Calculated properties

r2SCAN meta-GGA gives Nb3Ga2 (101) [No. 127] an E_surf of 2.54 J/m2.

G₀W₀@r2SCAN (with r2SCAN's spin-orbit coupling added) gives Ba2GeAs2 [P21/c] a calculated E_g,dir − E_g (G0W0+SOC) of 0.24 eV.

r2SCAN meta-GGA predicts that Ba6La2In4O15 [No. 9] has an elastic shear modulus of 32 GPa and an E of 84 GPa.

r2SCAN+rVV10 gives Sr2CeTaO6 [No. 12] a cell volume per atom of 14.8 Å³ per atom.

r2SCAN+rVV10 gives NaBiGeTe3 [No. 156] a cell volume per atom of 30.4 Å³ per atom.

r2SCAN+rVV10 predicts that Pt11ZrS24 [No. 148] has a ΔE_f of -0.54 eV atom⁻¹.

r2SCAN meta-GGA predicts that BaSr2MgSi2O8 [No. 164] has an elastic shear modulus of 70 GPa and an E of 173 GPa.

r2SCAN+rVV10 gives Ag4SnSe5 [I4/m] a cell volume per atom of 21.3 Å³ per atom.

PBE0 predicts that CaCrO4·H2O [No. 61] has a calculated minimum direct band gap of 5.28 eV, a ρ of 2.79 g/cm3 and an E_hull (compound itself excluded from the hull) of 15 meV per atom. In experiments on it, the density is 2.79 g/cm³.

r2SCAN+rVV10 predicts that HgIn2Se3 [No. 160] has a ΔE_f of -0.43 eV atom⁻¹.

r2SCAN meta-GGA predicts that RhSbSe [P213] has a ρ of 8.36 g/cm3, an E_hull (compound itself excluded from the hull) of -126 meV per atom and a cohesive energy E_c of 4.13 eV atom⁻¹. Measurements on it find a density of 8.56 g/cm³ (pyrite type, 298 K, ordered, X-ray density).

r2SCAN meta-GGA gives Pd5Si [C2/m] (remark: +0.83 eV and +1.01 eV on other faces) a r2SCAN adsorption energy of H relative to that of S of 1.04 eV.

r2SCAN+rVV10 predicts that Ag2Al2Se3S [No. 5] has a net spin moment of 0.00 Bohr magnetons per atom.

r2SCAN+rVV10 predicts that Pb2HfF8 [C2/m] has a cell volume per atom of 16.6 Å³ per atom.

r2SCAN, against HSE06's band edges predicts that an interstitial Se atom (Se(i)) in Mg2Ti3O8 [No. 186] has an E_C − E_D of 1.33 eV, an acceptor ionization energy of 3.64 eV and a deepest defect level measured from the nearest band edge of 1.52 eV.

HSE06 hybrid DFT predicts that Ni2V4O9 [No. 165] has a calculated E_gap of 1.39 eV.